Computed values

NiMg3O4 (Pm-3m, cubic), transition: Néel by PBE+U linear response, mean field → mean-field Néel temperature T_N from linear-response theory 468 K
molybdenum trifluoride (MoF3) (Pm-3m, cubic) by r²SCAN linear response, mean field → mean-field Néel temperature T_N from linear-response theory 557 K
VMgICl3 (C2/m, monoclinic) by r²SCAN linear response, mean field → mean-field Néel temperature T_N from linear-response theory 106 K
SmFeN2 (P3121) by r²SCAN linear response, mean field → mean-field Néel temperature T_N from linear-response theory 2468 K
cobalt trifluoride (CoF3) (C2/c, monoclinic), transition: Néel by PBE+U linear response, mean field → mean-field Néel temperature T_N from linear-response theory 520 K
Pd2KRbF6 (Pmma, orthorhombic) by r²SCAN linear response, mean field → mean-field Néel temperature T_N from linear-response theory 1063 K
NH4FeS2 (C2/m, monoclinic), transition: Néel by PBE linear response, mean field → mean-field Néel temperature T_N from linear-response theory 2160 K
CoCsO2 (I-42d, tetragonal), transition: Néel by r²SCAN linear response, mean field → mean-field Néel temperature T_N from linear-response theory 855 K
hexagonal nickel selenide (P6_3/mmc, hexagonal) by r²SCAN linear response, mean field → mean-field Néel temperature T_N from linear-response theory 729 K
K2ReBr2Cl4 (I4/mmm), transition: Néel by PBE linear response, mean field → mean-field Néel temperature T_N from linear-response theory 61 K
Co2BeRb2Se4 (P4_2/nnm, tetragonal), transition: Néel by r²SCAN linear response, mean field → mean-field Néel temperature T_N from linear-response theory 380 K
KCuCO3F (Pmc2_1, orthorhombic) by r²SCAN linear response, mean field → mean-field Néel temperature T_N from linear-response theory 224 K